At the r2SCAN meta-GGA level, SrAgScSe2S in Cmcm shows a mean vibrational wavenumber of the Ag sublattice of 95 cm-1, a mean vibrational wavenumber of the Sr sublattice of 97 cm-1, a mean vibrational wavenumber of the Sc sublattice of 162 cm-1, a mean vibrational wavenumber of the Se sublattice of 130 cm-1 and a mean vibrational wavenumber of the S sublattice of 226 cm-1. According to r2SCAN meta-GGA, monoclinic Gd₂MoO₆ has a mean vibrational wavenumber of the Gd sublattice of 133 cm-1, a mean vibrational wavenumber of the Mo sublattice of 284 cm-1 and a mean vibrational wavenumber of the O sublattice of 428 cm-1. At the r2SCAN meta-GGA level, Cl3 Cu3 H6 O6 Y1 in P-3m1 shows a mean vibrational wavenumber of the Y sublattice of 155 cm-1, a mean vibrational wavenumber of the Cu sublattice of 194 cm-1, a mean vibrational wavenumber of the O sublattice of 460 cm-1, a mean vibrational wavenumber of the H sublattice of 1662 cm-1 and a mean vibrational wavenumber of the Cl sublattice of 129 cm-1. According to r2SCAN meta-GGA, V4AlC3 MAX phase in P63/mmc has a mean vibrational wavenumber of the V sublattice of 293 cm-1, a mean vibrational wavenumber of the Al sublattice of 267 cm-1 and a mean vibrational wavenumber of the C sublattice of 641 cm-1. According to r2SCAN+rVV10, SiC2N6H12F6 in C2/m has a mean vibrational wavenumber of the Si sublattice of 556 cm-1, a mean vibrational wavenumber of the C sublattice of 1013 cm-1, a mean vibrational wavenumber of the N sublattice of 661 cm-1, a mean vibrational wavenumber of the H sublattice of 1730 cm-1 and a mean vibrational wavenumber of the F sublattice of 341 cm-1. At the r2SCAN+U level, Mg5CoO6 in C2/m shows a mean vibrational wavenumber of the Mg sublattice of 347 cm-1, a mean vibrational wavenumber of the Co sublattice of 221 cm-1 and a mean vibrational wavenumber of the O sublattice of 440 cm-1. At the r2SCAN meta-GGA level, Ag1 Bi4 F13 in I-4 shows a mean vibrational wavenumber of the Ag sublattice of 75 cm-1, a mean vibrational wavenumber of the Bi sublattice of 104 cm-1 and a mean vibrational wavenumber of the F sublattice of 255 cm-1. At the r2SCAN meta-GGA level, Cr1 Li1 O4 Rb1 in P31c shows a mean vibrational wavenumber of the Rb sublattice of 76 cm-1, a mean vibrational wavenumber of the Li sublattice of 414 cm-1, a mean vibrational wavenumber of the Cr sublattice of 447 cm-1 and a mean vibrational wavenumber of the O sublattice of 424 cm-1. At the r2SCAN meta-GGA level, CuAl2CrTi2S8 in Cm shows a first moment of the normalized phonon density of states of 253 cm-1, a Debye temp. (from avg. phonon frequency) of 486 K, a largest phonon band gap of 12 cm-1, a zero-point vibrational energy (ZPVE) of 47.1 meV atom⁻¹ and an isochoric specific heat capacity (298 K) of 0.584 kJ/(kg K). According to r2SCAN meta-GGA, α-AlF₃ in R-3c has a mean vibrational wavenumber of the Al sublattice of 466 cm-1 and a mean vibrational wavenumber of the F sublattice of 363 cm-1. At the r2SCAN+rVV10 level, Sr5Br8Cl2 in P4/n shows a mean vibrational wavenumber of the Sr sublattice of 106 cm-1, a mean vibrational wavenumber of the Br sublattice of 96 cm-1 and a mean vibrational wavenumber of the Cl sublattice of 166 cm-1. According to r2SCAN meta-GGA, Ag2 Al7 Ca3 in R-3m has a mean vibrational wavenumber of the Ca sublattice of 169 cm-1, a mean vibrational wavenumber of the Ag sublattice of 97 cm-1 and a mean vibrational wavenumber of the Al sublattice of 224 cm-1. According to r2SCAN meta-GGA, Cu1 Nb2 O6 in C2 has a mean vibrational wavenumber of the Cu sublattice of 198 cm-1, a mean vibrational wavenumber of the Nb sublattice of 237 cm-1 and a mean vibrational wavenumber of the O sublattice of 428 cm-1. According to r2SCAN+U, BaCo2(PO4)2 in R-3 has a mean vibrational wavenumber of the Ba sublattice of 85 cm-1, a mean vibrational wavenumber of the Co sublattice of 210 cm-1, a mean vibrational wavenumber of the P sublattice of 636 cm-1 and a mean vibrational wavenumber of the O sublattice of 504 cm-1. At the r2SCAN meta-GGA level, Ba2 Ir1 O6 Y1 in Fm-3m shows a mean vibrational wavenumber of the Ba sublattice of 93 cm-1, a mean vibrational wavenumber of the Y sublattice of 204 cm-1, a mean vibrational wavenumber of the Ir sublattice of 204 cm-1 and a mean vibrational wavenumber of the O sublattice of 374 cm-1. At the r2SCAN meta-GGA level, X1-Tm₂SiO₅ shows a mean vibrational wavenumber of the Tm sublattice of 141 cm-1, a mean vibrational wavenumber of the Si sublattice of 593 cm-1 and a mean vibrational wavenumber of the O sublattice of 479 cm-1. At the r2SCAN+rVV10 level, Bi4 S7 Sn1 in P-3m1 shows a mean vibrational wavenumber of the Bi sublattice of 75 cm-1, a mean vibrational wavenumber of the Sn sublattice of 80 cm-1 and a mean vibrational wavenumber of the S sublattice of 191 cm-1. According to r2SCAN meta-GGA, Be3 Se4 Zn1 in P-43m has a mean vibrational wavenumber of the Zn sublattice of 166 cm-1, a mean vibrational wavenumber of the Be sublattice of 451 cm-1 and a mean vibrational wavenumber of the Se sublattice of 169 cm-1. At the r2SCAN meta-GGA level, Hg1 Tm1 in Pm-3m shows a mean vibrational wavenumber of the Tm sublattice of 83 cm-1 and a mean vibrational wavenumber of the Hg sublattice of 57 cm-1. At the r2SCAN meta-GGA level, As1 Sc4 Te3 in Cmmm shows a mean vibrational wavenumber of the Sc sublattice of 170 cm-1, a mean vibrational wavenumber of the As sublattice of 170 cm-1 and a mean vibrational wavenumber of the Te sublattice of 109 cm-1. At the r2SCAN+rVV10 level, Ba3 La1 S6 Y1 in R-3c shows a mean vibrational wavenumber of the Ba sublattice of 86 cm-1, a mean vibrational wavenumber of the La sublattice of 115 cm-1, a mean vibrational wavenumber of the Y sublattice of 163 cm-1 and a mean vibrational wavenumber of the S sublattice of 202 cm-1. At the r2SCAN+rVV10 level, Rb2MnCrS4 in Fddd shows a mean vibrational wavenumber of the Rb sublattice of 69 cm-1, a mean vibrational wavenumber of the Mn sublattice of 174 cm-1, a mean vibrational wavenumber of the Cr sublattice of 275 cm-1 and a mean vibrational wavenumber of the S sublattice of 223 cm-1. At the r2SCAN meta-GGA level, Pd2 Si2 Sr1 in I4/mmm shows a mean vibrational wavenumber of the Sr sublattice of 129 cm-1, a mean vibrational wavenumber of the Pd sublattice of 110 cm-1 and a mean vibrational wavenumber of the Si sublattice of 256 cm-1. At the r2SCAN+rVV10 level, P2 S6 Sn2 in Pc shows a mean vibrational wavenumber of the Sn sublattice of 75 cm-1, a mean vibrational wavenumber of the P sublattice of 406 cm-1 and a mean vibrational wavenumber of the S sublattice of 232 cm-1.